{"formula": "Ti in place of one N atom 0.8 Å below the N-terminated ε-TaN(10-11) surface", "case": "Ti moves off-site on relaxation", "xc": "BEEF-vdW on rescaled rev-vdW-DF2 geometries", "remark": "the same calculation in rev-vdW-DF2 missed its lab check on pure metals; reference state: metastable, as a structure with a displaced host atom lies over 1 eV lower", "energy change on moving the impurity to this site from an equivalent site 4.8 Å below the surface [eV]": -6.35}
{"formula": "interstitial C atom beneath the θ-CuAl2(001) surface with Al termination", "case": "most stable subsurface site at depths of 2.15 to 4.3 Å, 1.4 C per nm²", "xc": "RPBE on rescaled rev-vdW-DF2 geometries", "remark": "the same calculation in rev-vdW-DF2 missed its lab check on pure metals", "absorption energy (C referenced to gas-phase CH4 − 2 H2, negative = exothermic) [eV]": 2.93, "energy with respect to surface-adsorbed C [eV]": 0.53}
{"formula": "TS1 for Ge–Si bond cleavage in GeH(SiH3)F-SiH3 (SiGe cluster model) by aqueous OH⁻", "case": "3 further explicit waters, etchant at 1 mol/L, associative path; at this point: Ge-O forms and 2 H transfers", "xc": "B3LYP-D4/C-PCM", "length of the Ge–Si bond to the leaving group [Å]": 2.394, "magnitude of the imaginary wavenumber [1/cm]": 803, "incipient Ge–O bond length [Å]": 2.512, "angle between the forming bond and the leaving-group bond [deg]": 88}
{"formula": "one lithium atom on a free-standing, defect-free hexagonal BN monolayer", "case": "at the top of the penetration barrier", "xc": "r2SCAN+rVV10", "d⊥ from the sheet mid-plane [Å]": 0.15, "Bader charge of Li [e]": 0.80, "Hirshfeld spin moment of Li [μ_B]": 0.05, "total spin moment M_tot [μ_B]": 1, "shortest Li–N distance d_min [Å]": 1.55, "shortest Li–B distance d_min [Å]": 1.66}
{"formula": "Se + Ru system (two neutral atoms in free space)", "case": "collision treated classically, repulsive wall only, lowest state found, as a function of relative translational energy", "xc": "scalar-relativistic LDA", "remark": "not checked against measurements", "momentum transfer cross-section σmt at a collision energy of 100 eV [Å²]": 4.37, "momentum transfer cross-section σmt at a collision energy of 300 eV [Å²]": 2.86, "momentum transfer cross-section σmt at a collision energy of 1000 eV [Å²]": 1.56, "momentum transfer cross-section σmt at a collision energy of 3000 eV [Å²]": 0.827}
{"formula": "iridium interstitial in amorphous TaB2", "case": "relaxation started from the biggest holes in the network, averaged over sites", "xc": "PBEsol on r2SCAN geometries", "remark": "not checked against measurements; a learned potential made the glass", "dissolution energy relative to bulk Ir [eV]": 0.01}
{"formula": "amorphous SiO2 with 4.1 OH per nm²", "case": "reaction [C6H4N3]* + Hf(NMe2)4 → NMe2* + [C6H4N3]Hf(NMe2)3 (Hf(NMe2)4 = tetrakis(dimethylamido)hafnium) at a full inhibitor layer of benzotriazole (bound by benzotriazole + OH* → C6H4N3* + H2O; 2.1 per nm²), 1.45 nm² cell", "xc": "optB88-vdW//r2SCAN+rVV10", "remark": "not checked against measurements; one patch of a glass that a learned potential made; the slab has a lower form", "reaction energy with the products still adsorbed, referenced to the separated reactants [eV]": -1.97, "energy of the separated products relative to the separated reactants [eV]": -0.34}
{"formula": "N(CH3)3* on AlF-precovered Rh(111), 11.9 AlF nm⁻²", "case": "slab area 1.01 × 10⁻¹⁴ cm² per cell", "xc": "r2SCAN+rVV10//rev-vdW-DF2", "remark": "the same calculation in rev-vdW-DF2 missed its lab check on clean surfaces; the search may have missed a lower arrangement of the layer; the slab's lower magnetic state isn't used; it binds differently on the clean surface", "change in adsorbate binding energy from the clean surface (positive = weakened, negative = strengthened) [eV]": 1.20}
{"formula": "monoclinic Hf0.5Zr0.5O2 (P21/c) alloyed with Gd and Ta at 6.25% and 6.25% of the metal sites, respectively", "case": "σ = 0, single SQS configuration, Hf14Zr14Gd2Ta2O64", "xc": "r2SCAN+rVV10", "β [deg]": 99.1, "volume per cation [Å3]": 34.88}
{"formula": "OH-terminated m-HfO2(-111) (terminal OH: 2.3 nm⁻², bridging OH: 2.3 nm⁻²)", "case": "surface Hf atom (bonded to 6 O, and to O of the adsorbate; 1.8 Å below the adsorbate-free surface's top heavy atom; one of 2 alike) beside the adsorbed product of the step OH* + MeSO3H → O3SMe* + H2O, areal coverage of 0.76 per square nanometer", "xc": "r2SCAN ΔSCF on r2SCAN+rVV10 geometries", "remark": "its lab check passed, but had no case like this; the product may have lower forms; less sure for a transition metal in a compound", "Hf 4f7/2 CLS relative to the substrate component [eV]": 0.14, "initial-state part of BE(Hf 4f7/2) − BE(substrate Hf 4f7/2) [eV]": 0.07, "relaxation contribution to the Hf 4f7/2 chemical shift with respect to the substrate peak [eV]": 0.07}
{"formula": "a-InGaZnO4 cooled at a rate of 270 × 10¹² K/s", "case": "O atom (bonded to 1 In, 1 Ga and 2 Zn; 3.18 Å from the defect) at an O vacancy holding two H (charge +2; as one H on metal and a hydroxyl; the missing O was bonded to 2 In and 2 Zn; nearest metals Zn at 1.7 Å, Zn at 1.9 Å, In at 2.9 Å, In at 3.4 Å and Ga at 3.5 Å)", "xc": "r²SCAN", "remark": "not checked against measurements; a learned potential made the glass; includes a lasting rearrangement of the glass; without the cell's charged background, about 0.2 eV higher per unit of positive charge; with the core hole its sign may differ", "O 1s XPS binding energy shift (initial-state approximation) referenced to the mean of all O sites in the defect-free film [eV]": 0.36, "defect-induced initial-state shift in the O 1s binding energy of the same atom [eV]": 0.09}
{"formula": "SiH4* + Cl* → SiH3* + HCl* on Si-terminated Mo3Si(110)", "xc": "r2SCAN+rVV10//rev-vdW-DF2", "remark": "not checked against measurements", "ΔE of reaction with adsorbates at infinite separation [eV]": 0.96}
{"formula": "amorphous In-Ga-Zn oxide (In:Ga:Zn = 3:1:2)", "case": "O atom (bonded to 2 In and 1 Ga; 3.48 Å from the defect) at an O vacancy (charge 0; the missing O was bonded to 2 In and 2 Zn; nearest metals Zn at 1.7 Å, In at 2.0 Å, Zn at 2.3 Å, In at 2.5 Å and In at 3.2 Å)", "xc": "r²SCAN", "remark": "such values missed their lab check; a learned potential made the glass; it may ionize in a larger cell", "¹⁷O NMR quadrupolar coupling parameter C_Q [MHz]": 5.51, "electric-field-gradient (EFG) asymmetry η": 0.34}
{"formula": "elemental tantalum", "sg": "#229", "case": "[1-11]-oriented step edge on the (110) face, obtained from the unreconstructed stepped (5 4 -1) surface with single-layer steps and 12.1 Å terraces", "xc": "GGA-PBEsol", "remark": "such dipoles came out smaller than the few measured ones", "step dipole per period along the edge (positive values lower the work function) [D]": 0.348}
{"formula": "P4mm PbTiO3(001) slab between two SrO-terminated SrRuO3(001) electrodes held at the same potential", "case": "17 cation planes thick, ending in TiO2, cubic perovskite SrRuO3 strained to fit the film, abrupt single-domain model, with Hf in place of all the outermost cations at its top interface, polarized away from the top interface", "xc": "r2SCAN+rVV10", "remark": "not checked against measurements; sensitive to spin; carriers spilled into the film in r2SCAN+rVV10, so barriers and fields reflect a pinned band edge, not the interface; sensitive to spin in the reference capacitor; carriers spilled into the film in r2SCAN+rVV10, so barriers and fields reflect a pinned band edge, not the interface in the reference capacitor", "change in electron barrier height at the top interface relative to the stoichiometric interface [eV]": -0.44}
{"formula": "carbon-doped oxide (SiCOH) with one CH3 per Si (amorphous Si22C22O33H66 model)", "case": "reaction Si-CH3 + H2O → Si-OH + CH4 of one molecule with one Si-CH3 bond, initial state with the molecule next to the bond, one site chosen for a low-lying TS, bond length 1.85 Å, attacked Si neighbors: 2 O + 2 C, leaving C neighbors: 3 H + 1 Si, angles to the bond: 111°, 111°, 113°", "xc": "r2SCAN+rVV10", "remark": "the glass is a bond-switching model", "q_Bader(attacked Si) [e]": 3.04, "partial charge (Bader) on the leaving C [e]": -0.73, "Bader charge on the O atom of the molecule [e]": -1.27, "Bader charge on the transferred H atom [e]": 0.61}
{"formula": "the gas-phase reaction Ta(NtBu)(NMe2)3 → Ta(NtBu)(NMe2)2 + NMe2", "xc": "ωB97M(2)//PBE0-D3(BJ)", "remark": "not checked against measurements", "reaction enthalpy for bond cleavage at 298 K [kJ mol⁻¹]": 390.6}
{"formula": "gaseous 1,3-cyclohexadiene (chd)", "case": "C atom (bonded to H and 2 C; C-C 1.34 to 1.50 Å; one of 2 alike), molecule in isolation", "xc": "RPBE ΔSCF on r2SCAN+rVV10 geometries", "binding energy Eb of the carbon 1s level with respect to the vacuum level on a scale anchored to one measured peak [eV]": 289.88, "C 1s binding energy shift relative to C bonded to 4 H in gas-phase CH4 [eV]": -0.96}
{"formula": "a-In-Zn-O (cation ratio In:Zn = 1:1)", "case": "In atom (neighbours O at 2.14, 2.15, 2.21, 2.24, 2.28 and 2.31 Å; nearest metal Zn at 3.14 Å; 2.59 Å from the defect) at interstitial H (charge +1; as a hydroxyl; nearest metals Zn at 2.5 Å, In at 2.6 Å, In at 2.6 Å, Zn at 2.6 Å and Zn at 2.9 Å)", "xc": "r²SCAN", "remark": "not checked against measurements; a learned potential made the glass; includes a lasting rearrangement of the glass; without the cell's charged background, about 0.2 eV higher per unit of positive charge; with the core hole its sign may differ", "In 1s XPS binding energy shift (initial-state approximation) referenced to the mean of all In sites in the defect-free film [eV]": 0.34, "defect-induced initial-state shift in the In 1s binding energy of the same atom [eV]": 0.13}
{"formula": "(0001) face of beta-Si3N4 bearing 6.0 NH2 and 6.0 NH species per square nanometre", "case": "C atom (in C13H17HfO; bonded to H, 2 C and Hf; one of 8 alike) of the adsorbed product of the step N-H* + Hf(MeCp)2Me(OMe) → N-Hf(MeCp)2(OMe)* + CH4, areal coverage of 0.67 per square nanometer", "xc": "HSE06 ΔSCF on r2SCAN+rVV10 geometries", "remark": "not checked against measurements; the product may have lower forms", "core-level C 1s binding-energy shift (relative to C bonded to H, 2 C and Hf in gaseous Hf(MeCp)2Me(OMe), 1.42, 1.42 and 2.50 Å from its heavy neighbours) [eV]": -0.99}
{"formula": "hexagonal wurtzite Al0.67Sc0.33N(0001) slab between the Ti-terminated (111) surfaces of two TiN electrodes shorted together", "case": "8 cation planes thick, ordered alloy with zigzag chains of the rarer cation, rock-salt TiN strained to fit the film, abrupt single-domain model, with 1/3 N removed for each outermost cation at its top interface, polarized away from the top interface", "xc": "LDA on r2SCAN+rVV10 geometries", "remark": "not checked against measurements; the electrode is strained by up to 5.6%; a band edge may be pinned at the Fermi level", "change in electron barrier height at the top interface relative to the stoichiometric interface [eV]": -0.30}
{"formula": "4H-carborundum", "case": "Si-site Mg (Mg_Si), 4H polytype, charge 0, spin 1, on the quasi-cubic site of Si, about Cs symmetry, nucleus: Si with 4 C at 1.85 to 1.90 Å, 3.76 Å from the atom with the most spin, mean of 2 alike", "xc": "DD-PBE0 on HSE06 geometries", "atomic spin population (Voronoi partitioning) [electrons]": 0.006}
{"formula": "single Sr atom on freestanding 1H-MoS2 monolayer with an S divacancy formed by removing the top and bottom S atoms of one column", "xc": "rev-vdW-DF2 on r2SCAN+rVV10 geometries", "remark": "the same calculation in r2SCAN+rVV10 missed its lab check", "E_ads at the most favorable site, referenced to the isolated atom, positive for binding [eV]": 3.50, "saddle-point energy for passing through, measured from the free-atom limit [eV]": 3.43, "energy change from an adatom on the pristine sheet to the most stable site [eV]": -2.32, "energy relative to an adatom on the pristine sheet at the transition state for passing through [eV]": 4.61}
{"formula": "an isolated pair of neutral Na and Cl atoms", "case": "lowest electronic state found, spin-unrestricted", "xc": "scalar-relativistic r2SCAN", "expectation value of S² at a separation of 0.9 Å": 0.00, "expectation value of S² at a separation of 1 Å": 0.00, "expectation value of S² at a separation of 1.1 Å": 0.00, "expectation value of S² at a separation of 1.2 Å": 0.00, "expectation value of S² at a separation of 1.3 Å": 0.00, "expectation value of S² at a separation of 1.4 Å": 0.00}
{"formula": "amorphous In-Ga-Zn oxide (In:Ga:Zn = 4:2:3)", "case": "O atom (bonded to 4 In; 3.07 Å from the defect) at interstitial H (charge -1; as a hydroxyl; nearest metals In at 2.6 Å, In at 2.7 Å, In at 2.8 Å, In at 2.8 Å and Zn at 3.1 Å)", "xc": "r²SCAN", "remark": "such values missed their lab check; a learned potential made the glass; it may ionize in a larger cell; metals trap two of the electrons, and in HSE06 such forms are almost never as stable as charge +1; includes a lasting rearrangement of the glass", "¹⁷O NMR quadrupolar coupling parameter C_Q [MHz]": 2.04, "electric-field-gradient (EFG) asymmetry η": 0.88}
{"formula": "the second intermediate in the aqueous cleavage of the Si-Ge bond of SiH2(OH)-Ge(GeH3)3 (a cluster model of SiGe) by HF", "case": "3 further explicit waters, etchant at 1 mol/L, associative path; at this point: with the bond broken and a new group on the center", "xc": "ωB97M-V/SMD//B3LYP-D4", "intrinsic atomic orbital partial charge on the central silicon atom [e]": 1.44, "intrinsic atomic orbital (IAO) charge of the departing germanium [e]": -0.45, "Wiberg bond index (WBI) for the new Si-F bond": 0.61}
{"formula": "2×1-reconstructed Si(001), otherwise H-terminated", "case": "reaction SiHCl3(g) → SiHCl2* + Cl* (dissociative adsorption; SiHCl2 goes to the Si atom and Cl to the Ga atom) at the two atoms of one dimer (bare Si and bare Ga), slab model with a 2.36 nm² lateral cell", "xc": "transition-state theory on HSE06-D3(BJ)//r2SCAN+rVV10 with a ωB97M-V cluster correction", "remark": "r2SCAN+rVV10 missed its lab check on barriers", "log10[k(800 °C)/s⁻¹], starting from the adsorbed state": 9.1, "log10[k(1000 °C)/s⁻¹], starting from the adsorbed state": 9.6}
{"formula": "gas-phase reaction GaH → Ga + H", "xc": "a collision-limit estimate on ωB97M(2)//PBE0-D3(BJ)", "remark": "not checked against measurements", "upper bound on log10(k∞/s⁻¹) at 200 °C": -15.2, "upper bound on log10(k∞/s⁻¹) at 300 °C": -9.9, "upper bound on log10(k∞/s⁻¹) at 400 °C": -6.1}
{"formula": "hydroxylated wz-ZnO(0001) slab with a bridging OH surface density of 5.6 nm⁻²", "case": "reaction HfCl4 → HfCl3* + Cl*, 1.08 nm² of surface per supercell", "xc": "optB88-vdW//r2SCAN+rVV10", "remark": "not checked against measurements; the polar slab has an unscreened field", "reaction energy with the products still adsorbed, referenced to the separated reactants [eV]": -3.25}
{"formula": "cobalt disilicide", "sg": "#225", "case": "Pd at an interstitial site (Pd_i)", "xc": "r2SCAN + defect scattering theory", "remark": "not checked against measurements", "residual resistivity per atomic percent in the dilute limit [μΩ cm per at.%]": 6.93}
{"formula": "gas-phase reaction Hf(OiPr)4 + NH3 → Hf(NH2)(OiPr)3 + iPrOH", "xc": "transition-state theory on PBE0-D3(BJ)", "remark": "not checked against measurements; the saddle lies below the separated products; the barrier from the reactants' complex may be much higher", "log10 k_eff (s⁻¹) per molecule at 100 Pa co-reactant pressure and 200 °C": -3.3, "log10 k_eff (s⁻¹) per molecule at 100 Pa co-reactant pressure and 300 °C": -2.6, "log10 k_eff (s⁻¹) per molecule at 100 Pa co-reactant pressure and 400 °C": -2.0}
{"formula": "Lu2Ni12As7", "sg": "#174", "case": "r2SCAN-optimized geometry", "xc": "r2SCAN + SOC + Boltzmann transport with a constant mean free path", "remark": "the same calculation in r2SCAN missed its lab check; so anisotropic that a polycrystal's value can lie far from the mean", "initial slope dρ_H/dB of the ordinary Hall resistivity for B ∥ a at 295 K (negative if electron-like) [×10⁻¹⁰ m³/C]": 5.21, "ordinary part of the weak-field Hall coefficient at 295 K for H//c (RH < 0 if electron-like) [×10⁻¹⁰ m³/C]": 16.3, "ordinary ⟨RH⟩ (295 K, B → 0, orientation average) [×10⁻¹⁰ m³/C]": 8.92}